According to anisotropic Eliashberg theory in PBEsol, CaRh6Sb4 (P-6m2) has a superconducting temperature by anisotropic Eliashberg theory of 0.0 K.
At the PET-OMAD, anharmonic (SCPH), on a structure that the potential relaxed and DFT didn't level, WNiB2 (Pnma, #62) (temperature: 300) shows a lowest static frequency in the superlattice at 300 K by SCPH in a learned potential of 58 cm⁻¹, a static frequency of the softest mode that doubles the cell at 300 K by SCPH in a learned potential of 58 cm⁻¹, an anharmonicity σ, with zero-point motion, at 300 K by SCPH in a learned potential of 0.21, a vibrational free energy at 300 K by SCPH in a learned potential of 47.3 meV per atom, a temperature from which it is stable by SCPH in a learned potential of 0.0 K and an anharmonicity σ, without zero-point motion, at 300 K by SCPH in a learned potential of 0.20.